r2SCAN molecular dynamics predicts that one impact of a neutral 35 eV Ar atom on dimerized Si(100) (2×1) with a single Cl chemisorbed on every dimer atom (incident along the normal, aimed at a point 0.1 Å from the highest atom, which is Cl, on a line that passes 0.10 Å from Cl 1.9 Å above the top and 0.67 Å from Si at the top, slab at 0 K, depths below the host's highest atom, negative above it) (remark: one trajectory, not a mean) has a r(projectile–nearest atom) at t = 1 fs of 3.68 Å, a r(projectile–nearest atom) at t = 6 fs of 3.03 Å, a r(projectile–nearest atom) at t = 11 fs of 2.38 Å, a r(projectile–nearest atom) at t = 16.2 fs of 1.78 Å, a r(projectile–nearest atom) at t = 21.4 fs of 1.47 Å and a r(projectile–nearest atom) at t = 26 fs of 1.67 Å.
PW6B95-D3(BJ)//ωB97X-D3(BJ) predicts that the gas-phase ligand exchange CoCp2 + AlH3 → CoHCp + AlH2Cp (remark: not checked against measurements; one step's saddle wasn't found in DFT) has a transition-state enthalpy at 298 K (relative to the separated reactants, doublet path, step 1 of 2) of 20.0 kJ/mol.
rev-vdW-DF2//r2SCAN+rVV10 predicts that the removal of one surface atom as SiF(g) on 4H-SiC(0001), with one H on each top Si atom, after replacing 6.1 H per nm² by F (0.98 nm² supercell) (remark: not checked against measurements; an upper bound; on the hexagonally stacked one of this polytype's two terraces) has a minimum removal energy over the sites sampled, any ligands coming from the surface of 9.30 eV.
RPBE predicts that C occupying an interfacial Si site in the coincidence-matched Si-terminated CoSi2(111)/N-terminated WC-type TaN(0001) heterostructure (1 solute per 0.86 nm², 7:12 surface unit cell match, twist angle 10.9°, TaN strain -2.2% and -2.2%) (remark: not checked against measurements; an idealized interface, with no sites tried inside the TaN; a lower structure may exist; the clean interface may be only metastable) has a solute segregation energy to the energetically preferred site from a substitutional site in bulk CoSi2 (negative if bound) of -1.00 eV.